Calculated properties

We ran EV93 on the (110) Ba4MgIn surface (#123) (t_film = 12.0 Å) (remark: doubtful) and found that its density of states within about 0.2 eV of the Fermi level is 1.177 states/eV per atom. We ran r2SCAN+rVV10 on the (100) surface of Y3AsS2 (Immm) (7.9 Å film) and found that its density of states within about 0.2 eV of the Fermi level is 0.466 states/eV per atom. We ran MS-PBEl on the (010) surface of InSn3Bi (P21/m) (8.0 Å film) (remark: doubtful: the cells may differ in a second way, such as a distortion that only some of them made, so their differences needn't come from the stated change) and found that its density of states within about 0.2 eV of the Fermi level is 0.373 states/eV per atom. When a (001) slab of Ca3InGa (approximately 8 Å in thickness, {110}-oriented with respect to the parent tetragonal axes) is calculated with r2SCAN, the density of states within about 0.2 eV of the Fermi level is 0.708 states/eV per atom. We ran r2SCAN+rVV10 on the (110) surface of SnCoGe (F-43m) (10.4 Å film) (remark: doubtful: the k-mesh, or the interpolation on it, may be too coarse) and found that its density of states within about 0.2 eV of the Fermi level is 0.652 states/eV per atom. When YTi2Ru3 (#123) is calculated with MS-PBEl, the density of states within about 0.2 eV of the Fermi level is 0.344 states/eV per atom. When the (001) rock-salt GdBi surface (t_film = 15.7 Å) is calculated with PBEsol (remark: doubtful: the average over energy may be far from the value at the Fermi level itself, and can even change the other way), the density of states within about 0.2 eV of the Fermi level is 0.258 states/eV per atom and the spin polarisation near the Fermi level is -29.85 %. When the (100) Ti3PdAl2 surface (#65) (t_film = 3.8 Å) is calculated with r2SCAN, the density of states within about 0.2 eV of the Fermi level is 1.792 states/eV per atom. We ran HISS on a (100) slab of Ni3Ge (approx. thickness 9 Å, Ru instead of the outermost Ni) and found that its density of states within about 0.2 eV of the Fermi level is 0.527 states/eV per atom. We ran r2SCAN on the (110) surface of Nb5W4Mo (P4/mmm) (6.8 Å film) (remark: doubtful) and found that its density of states within about 0.2 eV of the Fermi level is 0.950 states/eV per atom. When Ti2V2CN3 (#166) is calculated with HSE06, the density of states within about 0.2 eV of the Fermi level is 0.416 states/eV per atom. We ran HSE06 on the (001) Zr3Au2Zn4 surface (#12) (t_film = 7.0 Å) and found that its density of states within about 0.2 eV of the Fermi level is 0.487 states/eV per atom. We ran rev-vdW-DF2 on the (010) Y5ZrSb6 surface (#12) (t_film = 19.3 Å) and found that its density of states within about 0.2 eV of the Fermi level is 0.304 states/eV per atom. When SrAg2GeSi (#107) is calculated with PBEsol, the density of states within about 0.2 eV of the Fermi level is 0.296 states/eV per atom, the shear modulus (Hill average) is 42.73 GPa, the Young's modulus (Hill average) is 108.5 GPa, the elastic constant C11 is 137.6 GPa, the elastic constant C12 is 28.45 GPa and the elastic constant C13 is 60.47 GPa. When Ba2Au6AgZn (#12) is calculated with HSE12s, the density of states within about 0.2 eV of the Fermi level is 0.313 states/eV per atom. When the (10-10) Ga5AlN3As3 surface (#157) (t_film = 16.0 Å) is calculated with r2SCAN+SOC, the density of states within about 0.2 eV of the Fermi level is 0.033 states/eV per atom.